Simulation summary

an O vacancy near the interface of amorphous ZrO2 on amorphous SiO2, 0.3 Å into the amorphous SiO2 from interface 2, at a site bonded to 1 Si + 2 Zr; TASK (remark: one site in one model; one charge is only metastable; includes a wider rearrangement of the stack; the same calculation in HSE06 missed its lab check); transition level above valence band of amorphous ZrO2 (+2/+1) 5.07 eV
amorphous Si2N2O with 1.7 NH2, 3.4 OH and 3.4 NH per nm², etch step (*NH)(*O)SiF2 + H2O(g) → (*NH)SiF2(OH) + *OH (H2O breaking the Si-O back bond; once the site has reacted with 1 HF), at the Si that starts bonded to F at 1.58, F at 1.60, O at 1.62 and N at 1.68 Å, whose 1.62 Å bond breaks, 1.18 nm² cell; RPBE//r²SCAN+rVV10 (remark: r2SCAN+rVV10 missed its lab check on barriers; a higher saddle may lie on the way; its edge-sharing tetrahedra may be unusually reactive; one patch of a glass that a learned potential made; one site of one small amorphous model; the surface is metastable, as it has a lower form); activation barrier (from the adsorbed state) 1.99 eV